{"formula": "LiBaP", "sg": "#194", "xc": "PBEsol", "formation energy [eV atom⁻¹]": -0.95}
{"formula": "BeSe", "sg": "P-3m1", "xc": "SOGGA11", "hole eff. mass (directional harmonic avg.) [m_0]": 0.487}
{"formula": "ZrNbNO3", "sg": "#4", "xc": "PBEsol+DMFT", "maximum PM-phase persistent d-shell moment [μ_B]": 0.019, "instantaneous d-shell moment (maximum over sites) [μ_B]": 1.398}
{"formula": "ordered Ga0.2Al0.8N", "sg": "#71", "xc": "r2SCAN+rVV10", "hole eff. mass (directional harmonic avg.) [m_0]": 0.666}
{"formula": "BiRhBr6", "sg": "C2", "case": "sheet, 3 layers", "xc": "r2SCAN+D3(BJ)", "energy of cleavage [J m-2]": 0.20}
{"formula": "CuO", "sg": "Fm-3m", "xc": "r2SCAN+D3(BJ)", "electronic density of states near the Fermi level (within about 0.4 eV) [states/eV per atom]": 0.725}
{"formula": "TiTaMo4", "sg": "#65", "case": "neutral vacant titanium site (VTi), 36-atom host supercell", "xc": "r2SCAN", "mean radial shift ⟨Δr⟩ of the defect's first neighbours (negative if inward) [angstrom]": -0.031, "greatest distance moved by any host atom [angstrom]": 0.044}
{"formula": "AgBi2SbTe4", "sg": "I4/mmm", "xc": "HSE06", "formation energy [eV atom⁻¹]": -0.07}
{"formula": "Fe4CoGa", "sg": "#8", "xc": "r2SCAN", "volume [Å3/atom]": 11.9}
{"formula": "CsCdAs", "case": "(100)-cut slab, ca. 9 Å thick, in the ordered crystal's own setting", "xc": "r2SCAN", "VBM depth below vacuum [eV]": 2.93}
{"formula": "Ca3Ni4Si4", "sg": "#217", "case": "neutral vacant silicon site (VSi), relative to the pure elements, supercell of 33 atoms", "xc": "PBEsol", "defect formation enthalpy ΔH_f [eV]": 1.76}
{"formula": "Ag2B2SSe3", "sg": "#5", "xc": "vdW-DF-cx", "m_e* [m_0]": 0.28}
{"formula": "RhSeI", "sg": "#11", "case": "isolated sheet, 1 monolayer", "xc": "HSE06+D3", "CBM depth below vacuum [eV]": 3.87}
{"formula": "RbLiCrO4", "sg": "P63", "case": "N substituting for O (5-fold site), 1 in 24", "xc": "PBEsol", "remark": "doubtful: the cell's symmetry or starting geometry may have kept it from a lower structure", "calculated gap between the highest occupied and lowest unoccupied levels [eV]": 0.000}
{"formula": "TiRu2Si", "sg": "Fm-3m", "xc": "PBEsol", "polycrystalline P-wave velocity [km/s]": 7.183, "transverse wave speed c_T in a polycrystalline solid [km/s]": 4.003, "Debye temperature from elastic constants [K]": 563.2}
{"formula": "Ti6In2N", "sg": "#164", "case": "(10-10)-oriented surface, 10.2-Å-thick slab", "xc": "LDA", "electron work function [eV]": 4.33}